First-principles data

Calculations on CsNaHgSe2 (I-4m2) with vdW-DF-C09 (remark: without LO-TO splitting) yield a highest zone-center phonon frequency of 240 cm-1.

Calculations on In3Ga3Sb2P4 (Cm) with r2SCAN yield a lattice constant a of 15.59 Å, a lattice constant b of 4.152 Å, a lattice constant c of 9.834 Å, a density of 4.989 g/cm³, a mean distance to the nearest neighbour of 2.473 Å and a β of the conventional cell of 105.6 °.

With MACE-MPA-0 (machine-learned potential), we obtain for HfZr2N (C2) (-1% uniaxial strain along [100]) (remark: without LO-TO splitting) a highest zone-center phonon frequency of 483 cm-1.

With LAK, we obtain for AlGeO3 (P-31m) (external pressure of 2.5 GPa) a calculated smallest direct gap of 4.362 eV.

With HSE06, we obtain for Y2Si3 (Fdd2) a density of states within about 0.2 eV of the Fermi level of 0.339 states/eV per atom.

Calculations on MgY2SiN4 (I-42m) with LDA (remark: doubtful: it includes the strain energy of another functional's geometry) yield a formation energy of -1.4 eV/atom.

Calculations on Ge2Al3GaO8 (P1) with PBEsol yield a volume of 14 Å³/atom.

Calculations on BaAgAuS2 (Cmme) with PET-OMAD-S (machine-learned potential) yield a volume of 22 Å³/atom.